Simulation summary

A gain peak (mostly the O-H stretch of hydrogen-bonded OH bonded to Mo) in the infrared difference spectrum (after less before, reacting groups only, field normal to the surface, 20 cm-1 line width) of the step O-MoOCl3* + H2O → O-MoOCl2(OH)* + HCl (earlier: MoOCl4 binds at O-H and loses Cl as HCl) on α-cristobalite SiO₂(101) with a single-silanol density of 4.9 nm⁻² (1.6 nm² surface cell) was studied in r2SCAN+rVV10 (remark: such values missed their lab check in r2SCAN+rVV10; the product may have lower forms), where its harmonic frequency ω equals 3125 cm-1.